Calculated properties

| Crystal | Space group | Case | Method | Result |
|---|---|---|---|---|
| MgZn3Se3Te | Amm2 | +3% biaxial strain in the (001) plane, other dimensions held | DFT (r2SCAN) | static permittivity 9.9 |
| KYIn2I5Cl | P1 | - | hybrid DFT (HSE06) | density 3.733 g/cm³; mean distance to the nearest neighbour 3.035 Å; lattice constant a 8.387 Å; lattice constant b 8.694 Å; lattice constant c 8.458 Å; mean distance from Cl to its nearest neighbour 2.590 Å |
| orthorhombic MoCo2 | Immm | +1% equibiaxial strain in (001) | r2SCAN+rVV10 | net moment 0.82 μB/atom |
| monoclinic CsI2 | C2/m | -1% equibiaxial strain in (100) | DFT-PBEsol | volume 51.3 Å³/atom |